DFT results

Within r²SCAN+rVV10, SiAs2Te4 (space group #84) is found to have an atomic volume of 33.9 A^3/atom.
RbLiSn2 (space group #166) was studied in r²SCAN+rVV10, where its atomic volume equals 32.5 A^3/atom.
Within r²SCAN+rVV10, Cs2SiTe3 (space group C2/m) is found to have an atomic volume of 45.5 A^3/atom.
Tc2NiRu (space group #63) was studied in r²SCAN, where its atomic volume equals 13.0 A^3/atom.